DFT results

formula & symmetry & functional & result \\
\hline
Hf2TiC2 & Pmmn & r²SCAN & mean Bader charge (Hf) 1.69 e; mean Bader charge (Ti) 0.96 e; mean Bader charge (C) -2.17 e \\
Sc4Fe7Ge6 & Im-3m & r²SCAN & reflectance (450 nm) 44 %; reflectance (550 nm) 50 %; reflectance (633 nm) 53 %; reflectance (650 nm) 54 % \\